Simulation summary

Mg2PtSi (space group P63/mmc), (0001) surface by the study of adsorption in BEEF-vdW (on RPBE's structures) → spread of the adsorption energy of OH over BEEF-vdW's ensemble 0.36 eV